HSE06 gives Ag$_2$Al$_2$SeS$_3$ in C2, No. 5 a computed minimum direct band gap of 2.95 eV.
r2SCAN predicts that Hg$_8$P$_2$Se$_7$ in P222$_1$, No. 17 has a formation energy per atom of -0.18 eV/atom.
r2SCAN predicts that BaSrAlTaO$_6$(110) surface in P4/nmm, No. 129 has a surface formation energy of 1.35 J m⁻².
r2SCAN+rVV10 predicts that CuInHfS$_4$ in Imma, No. 74 has a formation energy per atom of -1.13 eV/atom.